Formula	System	Theory	Remark	Reactive chemisorption energy, gas-phase reference (negative = exothermic) [eV]
H₂O₂ adsorbed at a hydroxylated wurtzite ZnO(0001) surface bearing 5.6 OH in bridging sites per nm²	coverage 0.92 per nm², reacted: split into O2H (on Zn) and H (on O), 1 O-H bond opened	RPBE-D3//r²SCAN+rVV10	not checked against measurements; the slab has an unscreened polarization field; other products may be lower	-1.74
ZnEt2 adsorbed on bare Ge(111), with adatoms and rest atoms (2×2)	coverage 0.60 per nm², reacted: split into ZnC2H5 (on Ge) and C2H5 (on Ge), 1 Zn-C bond opened	HSE06-D3//r²SCAN+rVV10	the same calculation in r2SCAN+rVV10 missed its lab check; other products may be lower	-2.23
HI/m-ZrO₂(-111) (clean surface)	coverage 0.75 per nm², reacted: split into I (on Zr) and H (on O), 1 I-H bond opened	rev-vdW-DF2//r²SCAN+rVV10	not checked against measurements; other products may be lower	-1.90
XeF₂ adsorbate on θ-TaN(0001) with 100% NH occupancy of the next N layer sites	coverage 1.12 per nm², reacted: split into Xe (unbound) and 2 × HF (with H from the surface, unbound), 2 Xe-F bonds opened	r²SCAN+rVV10	not checked against measurements; an idealized termination	-3.73
NF₃ on fluorinated bixbyite Y₂O₃(111) (3.1 bridging F/nm²)	coverage 0.52 per nm², reacted: split into NO (with O from the surface, on O and Y) and 3 × F (on Y), 3 F-N bonds opened	RPBE-D3//r²SCAN+rVV10	not checked against measurements; other products may be lower	-5.85
β-Si₃N₄(0001) with 6.0 Cl and 6.0 NH per nm² and adsorbed NH₂	coverage 0.67 per nm², reacted: its N on 1 Si, Cl came loose from the slab, and in the surface 1 Si-Cl bond opened	HSE06-D3//r²SCAN+rVV10	not checked against measurements; other products may be lower	-0.81
atomic N adsorbed on InP(100)-(2×2), ending in P dimers with one H each	coverage 0.72 per nm², reacted: NH (with H from the surface, on In and P)	ωB97M-V//r²SCAN+rVV10	not checked against measurements; other products may be lower	-4.03
Zr(NMe2)4 adsorbed on hydroxylated monoclinic HfO2(001), with 7.6 bridging OH per nm²	coverage 0.95 per nm², reacted: ZrC8H26N4 (with H2 from the surface, on O)	rev-vdW-DF2//r²SCAN+rVV10	not checked against measurements; other products may be lower	-2.65
Hf(NMe2)4 adsorbed on bare diamond(100), with symmetric dimers (2×1)	coverage 0.99 per nm², reacted: split into HfC8H23N4 (on C) and H (on C), 1 C-H bond opened	HSE06-D3//r²SCAN+rVV10	the same calculation in r2SCAN+rVV10 missed its lab check; other products may be lower	-6.66
Zr(NEtMe)4 adsorbed on Si0.5Ge0.5(100), with OH on each dimer's Si and H on its Ge, on alternate sides of the row	coverage 0.41 per nm², reacted: ZrC12H33N4 (with H from the surface, on O)	ωB97M-V//r²SCAN+rVV10	not checked against measurements; one random arrangement of the alloy; other products may be lower	-2.51
TaF₅ adsorbed on Cl-terminated Si(100)-(2×1) with one Cl per dimer atom	coverage 0.85 per nm², reacted: TaF5Cl (with Cl from the surface, on Si)	ωB97M-V//r²SCAN+rVV10	not checked against measurements; counts from the monomer, though the vapour can be largely dimers; other products may be lower	-0.46
SiMe3Cl adsorbed on TiN(111), with a full layer of F in the places of the next N	coverage 1.08 per nm², reacted: split into SiC3H9F (with F from the surface, unbound) and Cl (on Ti), 1 Si-Cl bond opened	vdW-DF2	not checked against measurements; an idealized termination; other products may be lower	-0.81
SiMe4 adsorbed on chlorinated rutile TiO2(110), with 2.6 terminal Cl and 2.6 bridging Cl per nm²	coverage 0.87 per nm², reacted: split into SiC2H6 (on Cl and O) and C2H6 (unbound), 2 Si-C bonds opened and 1 C-C bond formed	RPBE-D3//r²SCAN+rVV10	not checked against measurements; depends on the slab's thickness; other products may be lower	-1.42
α-cristobalite SiO₂(101) with 4.9 Si-CH₃ per nm² and adsorbed NO	coverage 0.61 per nm², reacted: CH3NO (with CH3 from the surface, on Si)	HSE06-D3//r²SCAN+rVV10	not checked against measurements; other products may be lower	-0.76
atomic N adsorbed on GaN(10-10), with one NH2 on each top Ga and one H on each top N	coverage 1.01 per nm², reacted: N2H2 (with NH2 from the surface, on Ga)	r²SCAN+rVV10	not checked against measurements; other products may be lower	-2.56
atomic N on the (110) surface of GaAs whose topmost Ga and As atoms each carry one OH and one H, respectively	coverage 0.74 per nm², reacted: NH (with H from the surface, on As and Ga)	r²SCAN+rVV10	not checked against measurements; the surface is metastable, as it has a lower form; other products may be lower	-3.87
AsH₃ on fluorinated bixbyite In₂O₃(111) (3.4 bridging F/nm²)	coverage 0.56 per nm², reacted: split into AsH2 (on O) and H (on O), 1 As-H bond opened	RPBE-D3//r²SCAN+rVV10	not checked against measurements; electrons probably enter the slab's conduction band, so it's sensitive to the cell and method; other products may be lower	-0.77
SiH₂Cl₂ adsorbate on a clean amorphous Al₂O₃ substrate	coverage 0.90 per nm², reacted: split into SiH2Cl (on O) and Cl (on Al), 1 Si-Cl bond opened	rev-vdW-DF2//r²SCAN+rVV10	not checked against measurements; one small patch, and a learned potential made the glass; other products may be lower	-2.30
HNMe2 adsorbed on AlN(0001), with OH on three in four of the top Al atoms and H2O on the rest	coverage 1.00 per nm², reacted: C2H8N (with H from the surface, unbound)	RPBE-D3//r²SCAN+rVV10	not checked against measurements; the slab has an unscreened polarization field; the surface is metastable, as it has a lower form; other products may be lower	-1.06
otherwise bare (001) surface of tetragonal β-Mo₂N-type W₂N with adsorbed SiH₂Cl₂	coverage 0.68 per nm², reacted: split into SiCl (on W), 2 × H (on W) and Cl (on W), 2 Si-H and 1 Si-Cl bonds opened	rev-vdW-DF2	the same calculation in r2SCAN+rVV10 missed its lab check; the surface is metastable, as it has a lower form; other products may be lower	-4.20
ZnEt2 adsorbed on bare tetragonal SrTiO3(001), TiO2-ended	coverage 0.83 per nm², reacted: split into ZnC2H5 (on O) and C2H5 (on Ti), 1 Zn-C bond opened	RPBE-D3//r²SCAN+rVV10	not checked against measurements; the real surface's reconstruction is left out; other products may be lower	-1.22